cubic ScIr3B (No. 221), r2SCAN lattice parameters and atomic positions by PBEsol → ρ₀λ figure of merit in the constant-mean-free-path approximation 13.9 ×10⁻¹⁶ Ω m²
D022 NbGa3, r2SCAN lattice parameters and atomic positions by PBEsol → (ρ₀λ)_a, constant mean free path 52.3 ×10⁻¹⁶ Ω m², (ρ₀λ)_c, constant mean free path 36.6 ×10⁻¹⁶ Ω m², ρ·λ (constant-MFP model, with ρ taken as 3/Tr σ) 45.7 ×10⁻¹⁶ Ω m²